At the RPBE//r²SCAN+rVV10 level, HCl/4H-SiC(11-20) at 3.7 HCl nm⁻², from the clean surface (in-plane supercell area: 1.07 nm2) (remark: r2SCAN+rVV10 missed its lab check on level shifts) shows an E_vac(modified) − E_vac(unmodified), each relative to the potential deep in the slab of 0.29 eV.

According to HSE06//r²SCAN+rVV10, rearranged clean β-Si3N4(0001) + 12.0 Cl(ads) per nm² (in-plane supercell area: 1.50 nm2) (remark: a rebuilt layer, which a real surface needn't reach) has an E_vac(modified) − E_vac(unmodified), each relative to the potential deep in the slab of 0.56 eV.

According to rev-vdW-DF2//r²SCAN+rVV10, fluorine-modified amorphous Al2O3 (bare starting surface, 5.4 substitutions/nm², each replacing one O with 2 F) (in-plane supercell area: 1.11 nm2) (remark: a rebuilt layer, which a real surface needn't reach; one patch of a glass that a learned potential made; the slab may be too thin) has an E_vac(modified) − E_vac(unmodified), each relative to the potential deep in the slab of 1.63 eV.

According to HSE06//r²SCAN+rVV10, fluorinated anatase TiO2(001) slab with 4.7 terminal F nm⁻², in which 4.7 O nm⁻² have been exchanged, each for 2 F (in-plane supercell area: 1.28 nm2) (remark: a rebuilt layer, which a real surface needn't reach) has an E_vac(modified) − E_vac(unmodified), each relative to the potential deep in the slab of 0.66 eV.

According to HSE06//r²SCAN+rVV10, Si0.5Ge0.5(100) p(2×2) buckled-dimer surface with 9.8 Cl atoms nm⁻² adsorbed on the initially clean surface (in-plane supercell area: 1.23 nm2) (remark: a rebuilt layer, which a real surface needn't reach; one random arrangement of the alloy; r2SCAN+rVV10 missed its lab check on level shifts) has an E_vac(modified) − E_vac(unmodified), each relative to the potential deep in the slab of 0.42 eV.

At the rev-vdW-DF2//r²SCAN+rVV10 level, bare hexagonal La2O3(0001) after exchange of 0.8 O/nm², each for 2 Br (in-plane supercell area: 1.20 nm2) shows an E_vac(modified) − E_vac(unmodified), each relative to the potential deep in the slab of 0.76 eV.

At the RPBE//r²SCAN+rVV10 level, I adsorbed on clean Si(111)-2×2 (adatom and rest-atom structure), 2.6 atoms/nm² (in-plane supercell area: 1.53 nm2) (remark: a rebuilt layer, which a real surface needn't reach; r2SCAN+rVV10 missed its lab check on level shifts) shows an E_vac(modified) − E_vac(unmodified), each relative to the potential deep in the slab of 0.17 eV.

At the r²SCAN+rVV10 level, F-covered GaAs(110) at a coverage of 13.3 F atoms/nm², starting from the clean surface (in-plane supercell area: 1.35 nm2) (remark: a rebuilt layer, which a real surface needn't reach; this method missed its lab check on level shifts) shows an E_vac(modified) − E_vac(unmodified), each relative to the potential deep in the slab of 1.71 eV.

According to r²SCAN+rVV10, initially bare GaN(10-10), after replacing 2 N by 3 O at 2.0 places per nm² (in-plane supercell area: 0.99 nm2) has an E_vac(modified) − E_vac(unmodified), each relative to the potential deep in the slab of 0.94 eV.

According to HSE06//r²SCAN+rVV10, a rearranged form of hydroxylated tetragonal SrTiO3(001), SrO-ended, with OH that bridge two Sr and lattice OH, after replacing 3.3 OH per nm² by F (1.21 nm² cell) has an E_vac(modified) − E_vac(unmodified), each relative to the potential deep in the slab of 1.18 eV.

At the rev-vdW-DF2//r²SCAN+rVV10 level, hydroxylated bixbyite Y2O3(111), with 3.1 bridging OH per nm², after replacing 1.0 OH per nm² by Br (1.94 nm² cell) shows an E_vac(modified) − E_vac(unmodified), each relative to the potential deep in the slab of 0.75 eV.